Q: What does MACE-MPA-0+D3(BJ) (machine-learned potential) give for KLiBi2Al2Ta2O12 (I4mm) (remark: doubtful: the cell and its end members may not have kept one structure)?
A: The energy of mixing from KBiAlTaO6 and LiBiAlTaO6 in the P4mm structure is -0.772 meV/atom.

Task: estimate the Stillinger-Weber (force field) result for ordered HgSe0.25Te0.75 (Pmm2).
Answer: shear modulus (Hill average) 15.11 GPa, Young's modulus (Hill average) 40.69 GPa, Poisson's ratio (Hill average) 0.346, longitudinal speed of sound in a polycrystal 2.811 km/s, transverse speed of sound in a polycrystal 1.362 km/s and elastic Debye temperature 143.2 K

Task: estimate the PBEsol result for a (110) film of PtNi2 (about 8 Å thick ({100} on the underlying cubic axes), with Pd for the outermost Pt).
Answer: net moment 0.57 μB/atom

Task: estimate the PBEsol0 result for Al6PAs3Sb2 (P1).
Answer: computed widest gap near the Fermi level 1.973 eV and computed gap between filled and empty levels 1.973 eV

Q: What does PBE give for La3GdPt4Bi4 (P-43m)?
A: The highest zone-centre vibration of the computed cell is 141.8 cm⁻¹, the largest spin moment on one atom is 6.958 μB and the energy of mixing from GdPtBi and LaPtBi in the F-43m structure is 4.036 meV/atom.

Task: estimate the PBEsol+D3(BJ) result for a neutral Cs vacancy in Cs2LiGaF6 (P-3m1) (30-atom cell, from the pure elements) (remark: doubtful: it includes the strain energy of another functional's geometry).
Answer: defect formation energy 7.87 eV

Q: What does r2SCAN+rVV10 give for a two-dimensional (2D) nanosheet of HfSnS4 (P2/m) (1-layer slab)?
A: The electron affinity is 6.22 eV.

Task: estimate the r²SCAN result for the (11-20) surface of ZrWC2 (P-6m2) (t_film = 7.7 Å).
Answer: density of states within about 0.2 eV of the Fermi level 0.529 states/eV per atom

Task: estimate the AM05 result for Ba2SrZr3O9 (P-3m1) (remark: doubtful: it includes the strain energy of another functional's geometry).
Answer: energy of mixing from BaZrO3 and SrZrO3 in the Pm-3m structure 1.333 meV/atom

Task: estimate the PBE result for the neutral Al self-interstitial in ordered In0.5Al1.5O3 (R-3) (30-atom supercell) (remark: doubtful).
Answer: net spin moment of the cell 0.280 μB and largest spin moment on one atom 0.244 μB

Q: What does PBEsol+D3(BJ) give for neutral antisite Ga on the Al sublattice in Ga2AlAs3 (P3m1) (24-atom cell, chemical potentials of the pure elements) (remark: doubtful: it includes the strain energy of another functional's geometry)?
A: The defect formation energy is 0.20 eV.

Q: What does PET-MAD-S 1.6+D3(BJ) (machine-learned potential) give for B11SiAs2 (C2/m) (near pair) (remark: doubtful: the cell, or its vacuum, may be too small for this result)?
A: The interaction energy of the pair (negative for attraction) is 1.926 eV.

Q: What does PBE give for the (110) surface of WMoSi4 (P4/mmm) (9.0 Å film) (remark: doubtful: it includes the strain energy of another functional's geometry)?
A: The surface energy is 2.22 J/m2.

Q: What does r²SCAN give for a two-dimensional (2D) nanosheet of Bi2GaSbS6 (remark: doubtful: it includes the strain energy of another functional's geometry)?
A: The energy of formation is -0.38 eV/atom.

Q: What does PBEsol+D3(BJ) give for the (100) surface of ordered Sn0.5Si0.5O2 (P-421m) (t_film = 9.1 Å)?
A: The ionization energy is 7.35 eV.

Q: What does PBE give for Ba3Zr2SnO9 (Cmmm)?
A: The volume is 14.9 Å³/atom.